Q: What does HSE give for In_Ge–S_Ge in alpha-Ge (energetically preferred configuration in each charge state) (remark: a charge isn't stable at this strain)?
A: The formation energy relative to the unstrained crystal at +1.5% hydrostatic volume strain, charge -1, Fermi energy at the valence band edge is -86 meV, the formation energy relative to the unstrained crystal at +2% biaxial strain in the (001) plane, most stable orientation, defect charge -1, Fermi energy at the valence band edge is -397 meV, the formation enthalpy change of the defect in charge state -1 with uniaxial loading along [110] to -1% strain, preferred orientation, Fermi energy at the valence-band edge is -76 meV and the formation enthalpy change of the defect in charge state -1 with uniaxial loading along [110] to +1% strain, preferred orientation, Fermi energy at the valence-band edge is -143 meV.

Task: estimate the HSE result for an Os_Ga center in zinc-blende AsGa (energetically preferred configuration in each charge state) (remark: the spin is unsure; a charge isn't stable at this strain).
Answer: formation energy relative to the unstrained crystal at +1.5% hydrostatic volume strain, charge -1, Fermi energy at the valence band edge 9 meV and formation energy relative to the unstrained crystal at +2% biaxial strain in the (001) plane, most stable orientation, defect charge -1, Fermi energy at the valence band edge -246 meV